Simulation summary

Hf0.5Zr0.5O2:Sc (6.25 cat%) in the monoclinic P21/c phase with compensating V_O on 1.56% of sites, on a (111) polar-phase template at +1% epitaxial strain, in its own energetically favored orientation, one Hf15Zr15Sc2O63 quasirandom configuration by DFT-r2SCAN (remark: not checked against measurements) => total energy relative to the ferroelectric orthorhombic (Pca2_1) film 25.7 meV per formula unit
CH3CC(O)CCHCHC* + O* → CH2CC(O)CCHCHC* + OH* on Ir(111) by harmonic transition-state theory on rev-vdW-DF2 (remark: this method missed its lab check on barriers) => lg(kf/s⁻¹) at 200 °C, site-normalised, unit coverages 1.3, lg(kf/s⁻¹) at 300 °C, site-normalised, unit coverages 3.4, lg(kf/s⁻¹) at 400 °C, site-normalised, unit coverages 4.9, log10 of the reverse reaction rate per site in s⁻¹ at unit coverages and 300 °C 3.3
amorphous Ga2O3, Ga atom (neighbours O at 1.85, 1.86, 1.88 and 1.90 Å; nearest metal Ga at 2.85 Å; 1.86 Å from the defect) at an O vacancy (charge +1; the missing O was bonded to 3 Ga; nearest metals Ga at 1.7 Å, Ga at 1.9 Å, Ga at 2.0 Å, Ga at 3.1 Å and Ga at 3.4 Å) by LAK on r²SCAN geometries (remark: a learned potential made the glass; this form is never the stable one in HSE06) => s contribution to the local spin moment in the PAW sphere 0.011 electrons, on-site p spin magnetisation within the PAW radius 0.008 electrons, d component of the site-projected spin magnetisation (PAW sphere) 0.007 electrons
bare TiN(100), C atom (bonded to 3 H and N; one of 10 alike) of intact adsorbed Ta(NMe2)5, coverage 0.86 per nm² by PBEsol ΔSCF on r²SCAN+rVV10 geometries (remark: not checked against measurements; the hole is probably overscreened in this small cell) => C 1s core-level shift with respect to C bound to 3 H and N in gaseous PDMAT after adding the adsorbate-free surface's work function -1.72 eV
gas-phase dissociative electron attachment e⁻ + MoF5(NHtBu) → MoF5 + NHtBu⁻ by r²SCAN-D4//ωB97X-D3(BJ) (remark: not checked against measurements) => minimum energy thermochemically required for the reaction at 0 K 1.75 eV
amorphous In-Ga-O with In:Ga = 1:1, In atom (bonded to 4 O; to 5 O without the defect; 2.51 Å from the defect) at an O vacancy holding one H (charge +1; as H on metal; the missing O was bonded to 4 In; nearest metals In at 2.2 Å, In at 2.3 Å, In at 2.4 Å, In at 2.5 Å and In at 3.7 Å) by DFT-r2SCAN (remark: such values missed their lab check, which had only other elements; a learned potential made the glass) => C_Q (e²qQ/h) of ¹¹⁵In 371 MHz, quadrupolar asymmetry 0.47
bare Cu(111) surface relative to amorphous HfO2 with 6.7 OH nm⁻², initial uptake of (cyclopentadienyl)trimethoxohafnium after the inhibitor bis(dimethylamino)dimethylsilane (100 Pa; a layer with a one-molecule gap in each cell wherever it stays), precursor supplied at 10 Pa by transition-state theory on rev-vdW-DF2//r²SCAN+rVV10 (no better than guessing on published processes) (remark: this method missed its lab check on sticking probabilities; first steps on ideal surfaces, not a film's selectivity; one patch of a glass that a learned potential made; the limits are for a further step that takes 1 s or no time; this approach missed its lab check on selectivity; uptake on HfO2 may be too high) => lower limit of log10 r_uptake(Cu(111)) − log10 r_uptake(HfO2) at 150 °C -7.9, lower limit of log10 r_uptake(Cu(111)) − log10 r_uptake(HfO2) at 250 °C -9.3, lower limit of log10 r_uptake(Cu(111)) − log10 r_uptake(HfO2) at 350 °C -9.0, upper bound for the uptake rate on Cu(111) relative to that on HfO2, as log10, at 150 °C -6.7, upper bound for the uptake rate on Cu(111) relative to that on HfO2, as log10, at 250 °C -6.2, upper bound for the uptake rate on Cu(111) relative to that on HfO2, as log10, at 350 °C -4.7
amorphous SiCN:H dielectric whose H atomic fraction is 39% (represented by Si36N22C28H54), reaction Si-C + NH3 → Si-NH2 + H-C of one molecule with one Si-C bond, one bond chosen for a low TS, 1.92 Å long, coordination 2 N + 2 C at the attacked Si and 1 H + 3 Si at the leaving C, angles to the bond at that C 93°, 102°, 146° by r²SCAN+rVV10 (remark: this method missed its lab check on reaction energies; the glass is a bond-switching model) => energy of the product minus that of the free molecule plus the empty glass -0.58 eV
an extra H atom in amorphous Ni50Zr50, mean over cells, without zero-point energy by RPBE on rescaled r²SCAN geometries (remark: the same calculation in r2SCAN missed its lab check on diffusion barriers; the glass itself settled at a site, which makes this unsure; a learned potential made the glass) => absorption energy per atom at the most stable site relative to H2 gas -0.66 eV
substrate-free HfO2 film 6 cation layers thick, cut parallel to the (100) plane of the antipolar Pbca crystal, indices based on a 10.0 × 5.2 × 5.0 Å unit cell, +1.5% in-plane biaxial strain, no adsorbates by PBEsol on r²SCAN+rVV10 geometries (remark: not checked against measurements; it may have no barrier to the lower form; only metastable) => specific surface energy (mean of both faces, relative to the equally strained crystal) 1.9 J m-2, energy relative to the unstrained bulk monoclinic (P21/c) phase 583.5 meV per cation, absolute vacuum-level difference between the two surfaces 0.00 eV
a-InGaZnO (In:Ga:Zn = 1:1:4), In atom (bonded to 6 O; 3.35 Å from the defect) at interstitial H (charge -1; as a hydroxyl; nearest metals Zn at 2.4 Å, Zn at 2.4 Å, Ga at 3.1 Å, In at 3.4 Å and Ga at 3.4 Å) by HSE06 on r²SCAN geometries (remark: such values missed their lab check, which had only other elements; a learned potential made the glass; metals trap two of the electrons, and in HSE06 such forms are almost never as stable as charge +1) => C_Q (e²qQ/h) of ¹¹⁵In -180 MHz
two-Si-backed N dangling-bond trap near Si3N4 on polar-face GaN, 3.3 Å into the amorphous Si3N4 from interface 2, the N face, (000-1), of GaN against Si3N4, total charge 0, reaction: N• + H2 → N-H + H by DFT-r2SCAN (remark: one path at one site in one model; the released atom ends up bonded, not free; more than one step, with one saddle converged; not checked against measurements) => barrier for the forward reaction 0.35 eV
HCO* -> CO* + H* on δ-Ni2Si(100) with Ni termination, in the b < a < c setting by r²SCAN+rVV10//rev-vdW-DF2 (remark: not checked against measurements) => ΔE_rxn (species adsorbed separately) -0.79 eV
RhNb in #51 by LAK (remark: not checked against measurements; the lattice has imaginary phonons at 295 K in one or more functionals) => G/A (ballistic) across (001) 0.893 ×10¹⁵ S/m², G/A (ballistic) across (100) 0.680 ×10¹⁵ S/m², G/A (ballistic) across (010) 0.963 ×10¹⁵ S/m², G/A (ballistic) across (110) 0.969 ×10¹⁵ S/m², G/A (ballistic) across (101) 0.882 ×10¹⁵ S/m², G/A (ballistic) across (011) 1.02 ×10¹⁵ S/m²
otherwise H-covered Si0.5Ge0.5(001)-2×1, reaction Ge2H6(g) → GeH3* + GeH3* (dissociative adsorption) at the two atoms of one dimer (bare Si and bare Si), 2.46 nm² cell by transition-state theory on ωB97M-V//r²SCAN+rVV10 (remark: r2SCAN+rVV10 missed its lab check on barriers; a lower path may exist; one random arrangement of the alloy) => base-10 logarithm of the per-site rate (s⁻¹, per free site) of barrier crossing from the gas at 1 Torr and 400 °C 0.8, base-10 logarithm of the per-site rate (s⁻¹, per free site) of barrier crossing from the gas at 1 Torr and 600 °C 1.0, base-10 logarithm of the per-site rate (s⁻¹, per free site) of barrier crossing from the gas at 1 Torr and 800 °C 1.2, base-10 logarithm of the per-site rate (s⁻¹, per free site) of barrier crossing from the gas at 1 Torr and 1000 °C 1.3, log10[k(400 °C)/s⁻¹], starting from the adsorbed state 7.5, log10[k(600 °C)/s⁻¹], starting from the adsorbed state 8.6
amorphous Si3N4 film surface with NH2 and NH site densities of 4.3 and 4.3 nm⁻², respectively, H2O adsorbed on a full inhibitor layer of pivalic acid (bound by tBuCOOH + NH2* → C5H9O2* + NH3; 3.4 per nm²), supercell area 1.16 nm², p_gas = 10 Pa by transition-state theory on r²SCAN+rVV10 (remark: this method missed its lab check on layers' densities and losses; one patch of a glass that a learned potential made; the slab has a lower form) => log10 of the equilibrium fractional coverage by the intact molecule at 250 °C, ignoring reactions -8.1